First-principles data

Crystal; System; Method; Remark; Result
an O vacancy near the interface of GeO2 on Ge(110); 4.4 Å into the amorphous GeO2 from interface 1, at a site bonded to 2 Ge; HSE06 hybrid DFT; one site in one model; "net spin moment of the cell at charge 0 0.00 Bohr magnetons; R_min(Ge-Ge) across the vacancy (charge 0) 2.51 Å"
O vacancy with added H and NH2 near the interface of SiO2 on Si(001) (model 2); Si side of interface 1, d = 0.8 Å; HSE06 hybrid DFT; one site in one model; net spin moment of the cell at charge +2 0.00 Bohr magnetons
interstitial hydrogen near the interface between amorphous Y2O3 and the underlying amorphous SiO2; within amorphous SiO2, 3.9 Å off interface 1, attached to 1 O in charge state q = +1, to 1 Si in charge state q = -1; HSE06 hybrid DFT; one site in one model; "net spin moment of the cell at charge +1 0.00 Bohr magnetons; shortest bond length of the H atom, to O, charge state +1 1.009 Å; IAO atomic charge of H for the defect in charge state +1 0.43 e"
interstitial H near the interface of Al2O3 on cation-terminated In0.5Ga0.5As(001); 4.3 Å into the In0.5Ga0.5As from interface 1, the upper cation-terminated (001) face of In0.5Ga0.5As against Al2O3, bonded to 1 As at charge +1, bonded to 1 Ga at charge -1; HSE06 hybrid DFT; one site in one model; "net spin moment of the cell at charge -1 0.00 Bohr magnetons; shortest bond length of the H atom, to Ga, charge state -1 1.631 Å; IAO atomic charge of H for the defect in charge state -1 -0.18 e"
O vacancy with added H near the interface of SiO2 on Si0.75Ge0.25(001) strained to Si; 5.6 Å into the a-SiO2 from interface 1; HSE06 hybrid DFT; one site in one model; "net spin moment of the cell at charge +1 0.00 Bohr magnetons; shortest bond length of the H atom, to Si, charge state +1 1.468 Å; IAO atomic charge of H for the defect in charge state +1 -0.19 e"
cesium adatom on a free-standing trigonal-prismatic (2H) WSe2 monolayer; -; HSE06 hybrid DFT; "a carrier spreads over the cell; such sites, shapes and spins missed their lab check"; "μ_spin, net, at charge 0 1 Bohr magnetons; d_min(Cs–Se) in charge state 0 3.54 Å; elevation of the cesium atom above the sheet's outer plane of atoms with charge 0 2.96 Å; Cs Bader charge, charge state 0 0.90 e"
interstitial O near the SiO2 interfaces with the +c and −c polar faces of 4H-SiC (interface model 3); 0.7 Å into the amorphous SiO2 from interface 1, the Si face, (0001), of 4H-SiC against SiO2, bonded to 1 C + 1 Si at charge +2, bonded to 2 Si at charge -2; HSE06 hybrid DFT; one site in one model; "net spin moment of the cell at charge +2 0.00 Bohr magnetons; shortest bond length of the O atom, to C, charge state +2 1.257 Å; IAO atomic charge of O for the defect in charge state +2 -0.37 e"
near-interface Ga vacancy, HfO2 on (0001) GaN; 4.2 Å into the GaN from interface 2 (N-face (000-1) GaN against HfO2), site bonded to 4 N; HSE06 hybrid DFT; one site in one model; "net spin moment of the cell at charge -3 0.00 Bohr magnetons; R_min(N-N) across the vacancy (charge -3) 3.47 Å"
an As vacancy near the interface of pseudomorphic Al0.25Ga0.75As on GaAs(001); 7.8 Å into the Al0.25Ga0.75As from interface 2, at a site bonded to 1 Al + 3 Ga; HSE06 hybrid DFT; one site in one model; "net spin moment of the cell at charge +1 0.00 Bohr magnetons; min. Al-Ga distance across vacancy (charge state +1) 2.99 Å"
S on Si's site with added H near the interface of pseudomorphic Si0.75Ge0.25 on Si(001); z = 3.3 Å into Si0.75Ge0.25, with z = 0 at interface 1; HSE06 hybrid DFT; one site in one model; "net spin moment of the cell at charge 0 1 Bohr magnetons; maximum on-site spin moment from Hirshfeld partitioning, on Si, charge state 0 0.08 Bohr magnetons"
one B atom on free-standing pristine monolayer 1H-WS2; at the transition state for passing through; rev-vdW-DF2 on r²SCAN+rVV10 geometries; bonds of the sheet break open; M_tot (spin) 1 Bohr magnetons
vacancy on the Si site near the interface of SiO2 and relaxed Si0.5Ge0.5 (001); at a depth of 3.3 Å in the Si0.5Ge0.5 from interface 2, with 2 Ge + 2 Si as nearest neighbors; HSE06 hybrid DFT; one site in one model; "net spin moment of the cell at charge +1 1 Bohr magnetons; R_min(Ge-Ge) across the vacancy (charge +1) 2.80 Å; maximum on-site spin moment from Hirshfeld partitioning, on Si, charge state +1 0.56 Bohr magnetons"